Compound; Space group; System; Theory; Remark; Result
interstitial oxygen impurity just beneath the (10-10) face of ruthenium; -; 1.4 oxygen atoms per nm², in the most stable of the sites lying up to 2.15 Å under the surface; RPBE on rescaled rev-vdW-DF2 geometries; the same calculation in rev-vdW-DF2 missed its lab check on pure metals; "E_abs(O) relative to gas-phase H₂O minus H₂ (negative = energetically favorable) 3.68 eV; ΔE relative to on-surface O 3.75 eV"
gas-phase dissociative electron attachment e⁻ + S(OH)(OiPr) → S(OiPr) + OH⁻; -; -; r²SCAN-D4//ωB97X-D3(BJ); not checked against measurements; thermochemical reaction threshold ΔE(0 K) 1.36 eV
reaction cyclo[C(CHC)CCHCHCH]* → cyclo[C(CHC)CCCHCH]* + H* on Al-terminated RuAl(100); -; -; r²SCAN+rVV10//rev-vdW-DF2; the same calculation in rev-vdW-DF2 missed its lab check; activation barrier relative to the adsorbed reactant 1.42 eV
TiO₂ (rutile phase, 8-f.u. supercell, 1 Ti replaced with Sn); -; (001) film, +2% epitaxial strain, P1 phase, parent rutile axes a ≤ b; r²SCAN+rVV10; "not checked against measurements; functionals disagree on whether it's polar; undoped rutile TiO2 comes out much too soft; includes local shifts around the defects"; "mean polar off-centring of titanium along the a axis 0.013 Å; average Ti polar off-centering along b 0.016 Å; mean polar displacement Δ_Ti along c 0.003 Å"
gas-phase reaction BH2(OiPr) → BH2(OH) + propene; -; -; transition-state theory on ωB97M(2)//PBE0-D3(BJ); not checked against measurements; "log10[k∞(200 °C)/s⁻¹] -14.4; log10[k∞(300 °C)/s⁻¹] -9.4; log10[k∞(400 °C)/s⁻¹] -5.8"
β-Si₃N₄(10-10) surface bearing 4.5 NH₂ and 4.5 NH per nm², with adsorbed H₂O; -; associative (non-dissociative) adsorption at 0.76 nm⁻²; r²SCAN+rVV10; not checked against measurements; adsorption energy (negative if bound) -0.60 eV
reaction [Ru(H₂O)₆]³⁺ + C₂H₇NO ⇌ [Ru(C₂H₇NO)(H₂O)₄]³⁺ + 2 H₂O in aqueous solution; -; ligand, in any protonation state: ethanolamine; r²SCAN-D4/SMD//B3LYP-D4 with no outer waters; "the same calculation in ωB97M-V/SMD missed its lab check; the method's mean absolute error on like measurements is 8.8 log units"; decadic logarithm of the complexation constant at 25 °C 16.2
free-standing Hf₀.₅Zr₀.₅O₂ slab (parent phase: non-polar orthorhombic Pbcn, orientation: (001), cation layers: 8); -; hkl relative to a 5.0 Å × 5.7 Å × 5.2 Å cell, alternating Hf and Zr cation planes, unpassivated; r²SCAN+rVV10; "not checked against measurements; the k-mesh can miss a band edge"; "two-surface average ionization energy (IE) 6.84 eV; mean of the top- and bottom-surface EAs 2.74 eV; theoretical electronic band gap (counting any surface states) 4.11 eV"
gaseous Ru(EtCp)2; -; 10 Pa in 100 Pa of N2; unimolecular rate theory on PBE0-D3(BJ); the same calculation in ωB97M-V missed its lab check on main-group rates; "upper bound on the total one-step unimolecular decomposition rate constant, as log10(k/s⁻¹), at 100 °C -26.6; upper bound on the total one-step unimolecular decomposition rate constant, as log10(k/s⁻¹), at 200 °C -16.8; upper bound on the total one-step unimolecular decomposition rate constant, as log10(k/s⁻¹), at 300 °C -10.4; upper bound on the total one-step unimolecular decomposition rate constant, as log10(k/s⁻¹), at 400 °C -5.9; lower bound on the temperature at which the total one-step unimolecular decomposition rate reaches 0.01 s⁻¹ 520 °C"
adsorbed cyclo-CCHCHCHCH on the (111) surface of nickel; -; -; r²SCAN+rVV10//rev-vdW-DF2; the same calculation in rev-vdW-DF2 missed its lab check; formation energy ΔEf with respect to gaseous CH₄ and H₂ 6.06 eV
freestanding (110)-oriented monoclinic HfO₂ (P21/c) thin film with a thickness of 8 cation layers; -; H₂O adsorbed on both faces, 4 per 38 Å² on each; PBEsol on r²SCAN+rVV10 geometries; not checked against measurements; relative energy ΔE taking the bulk m-phase (P21/c) and isolated H₂O at 0 K as zero -212.4 meV per cation
the gas-phase ligand exchange ZrF4 + AlH3 → ZrHF3 + AlH2F; -; -; ωB97X-D3(BJ); -; "ΔSr(T = 298 K, P = 1 bar) 23.9 J/(mol K); change in zero-point energy on reaction 2.2 kJ mol⁻¹"
adsorbate-free Mo(110); -; "surface Mo atom (bonded to 10 Mo, and to C of the adsorbate; level with the adsorbate-free surface's top heavy atom; one of 4 alike) beside reacted HfCp2Me2 (split into C11H13Hf (on Mo) and CH3 (on Mo)), 0.89 nm⁻² coverage"; r²SCAN on r²SCAN+rVV10 geometries; other products may be lower; "ground-state Bader charge of Mo 0.12 e; Mo Bader charge (core-hole state, incl. hole charge) -0.31 e; spread of the Mo 3d5/2 initial-state shifts across like atoms (highest minus lowest) 0.10 eV"
amorphous In-Zn-O with In:Zn = 2:1; -; "O atom (bonded to 2 In and 2 Zn; to 2 In and 1 Zn without the defect; 2.96 Å from the defect) at an O vacancy (charge +2; the missing O was bonded to 1 In and 3 Zn; nearest metals Zn at 2.0 Å, Zn at 2.0 Å, Zn at 2.3 Å, In at 2.7 Å and In at 3.3 Å)"; HSE06 on r²SCAN geometries; "such values missed their lab check; a learned potential made the glass"; electric quadrupole coupling constant C_Q of the O-17 nucleus 2.74 MHz
the reaction Ni(CH2CHCH2)(Cp)* → Ni(CH2CHCH2)* + (Cp)* on Al/Ni-terminated NiAl(110) precovered with 12.8 Al per nm²; -; 0.94 nm² cell; r²SCAN+rVV10//rev-vdW-DF2; "the same calculation in rev-vdW-DF2 missed its lab check on clean surfaces' barriers; DFT didn't follow the whole path"; "activation barrier relative to the adsorbed reactant 0.53 eV; ETS − E(gas-phase reactant) -0.25 eV"
diamond cubic Si; Fd-3m; C on Si's site next to interstitial H, in its lowest form at each charge; r²SCAN; -; "lowest principal value of the defect elastic dipole, q = -1, Fermi energy at the valence-band maximum (expansion positive) -14.3 eV; middle eigenvalue of the elastic dipole tensor, charge state -1, EF at the valence band maximum (positive for lattice expansion) -14.3 eV; largest eigenvalue of the defect force-dipole tensor at charge -1, with the Fermi level at the valence band edge (positive when the defect expands the lattice) 5.8 eV"
a-Al₂O₃ with F coverage of 7.2 nm⁻²; -; "surface Al atom (bonded to F and 3 O, and to O of the adsorbate; 1.5 Å below the adsorbate-free surface's top heavy atom) beside intact adsorbed acetylacetone (enol), 0.90 nm⁻² coverage"; HSE06 ΔSCF on r²SCAN+rVV10 geometries; "its lab check passed, but had no case like this; one small patch, and a learned potential made the glass; the surface is metastable, as it has a lower form"; Al 2p3/2 BE shift from the substrate signal 0.51 eV
V_O near the a-Al₂O₃/a-InGa₃Zn₂O₈ interface; -; 0.3 Å into the amorphous InGa3Zn2O8 from interface 1, total charge 0, reaction: the O vacancy + H2 → 2 H on its cations; HISS + transition-state theory with a kT/h prefactor; "one path at one site in one model; the products have a lower arrangement; not checked against measurements"; "log10(k_reverse [s⁻¹]) at 125 °C, incl. ZPE 2.0; log10(k_reverse [s⁻¹]) at 400 °C, incl. ZPE 6.7"
gaseous Bi(SH)3⁻; -; doublet, anion of: tris(sulfanyl)bismuth; ωB97X-D3(BJ); -; "zero-point vibrational energy (ZPVE) 0.707 eV; ω_min (harmonic) 36 cm^-1; highest harmonic frequency 2752 cm^-1"
a-InGaZnO₄ (cooling rate 270 K/ps); -; "O atom (bonded to 1 In and 3 Zn; 3.26 Å from the defect) at an O vacancy (charge +2; the missing O was bonded to 2 In and 1 Ga; nearest metals In at 2.6 Å, In at 2.6 Å, Zn at 2.8 Å, In at 2.9 Å and Ga at 3.1 Å)"; r²SCAN; "such values missed their lab check; a learned potential made the glass"; "electric quadrupole coupling constant C_Q of the O-17 nucleus 1.81 MHz; EFG tensor asymmetry 0.40"
wurtzite beryllium oxide; P6₃mc, no. 186; substitutional Ge impurity at the Be site, charge +2, defect conc. 1E20 cm-3, w/o free-carrier scattering; HSE06 (partly with r²SCAN force constants) + T-matrix and Boltzmann transport; the same calculation in r2SCAN missed its lab check on dopants that give free carriers; "mean phonon-defect scattering rate τ⁻¹ at 3 THz from the mass perturbation VM alone 4.1 ns⁻¹; mean phonon-defect scattering rate τ⁻¹ at 4 THz from the mass perturbation VM alone 24 ns⁻¹; mean phonon-defect scattering rate τ⁻¹ at 6 THz from the mass perturbation VM alone 390 ns⁻¹; mean phonon-defect scattering rate τ⁻¹ at 8 THz from the mass perturbation VM alone 100 ns⁻¹; mean phonon-defect scattering rate τ⁻¹ at 12 THz from the mass perturbation VM alone 51 ns⁻¹; mean phonon-defect scattering rate τ⁻¹ at 16 THz from the mass perturbation VM alone 73 ns⁻¹"
one Ca atom on free-standing monolayer GaSe with one Se vacancy in the upper face; -; -; rev-vdW-DF2 on r²SCAN+rVV10 geometries; "not checked against measurements; from below, a trap on the path costs more to leave"; "Ea for penetration of the sheet from above, from the landing site 0.82 eV; penetration barrier from below, relative to the landing site 0.67 eV"
H₂O₂ + Ge(OH)₂(SiH₃)₂ reaction yielding Ge(OH)₂(OOH)(SiH₃) + SiH₄ in water; -; purely implicit solvation in pure water, undissociated molecules at 1 M; r²SCAN-D4/SMD//B3LYP-D4; checked against only a few measurements; free-energy change ΔG from reactants to products at 25 °C -30.9 kJ mol⁻¹
gas-phase dissociative ionization e⁻ + GaCl2(OtBu) → GaCl2 + OtBu⁺ (rearranged) + 2 e⁻; -; -; PBE0-D3(BJ)//ωB97X-D3(BJ); not checked against measurements; thermochemical reaction threshold ΔE(0 K) 9.46 eV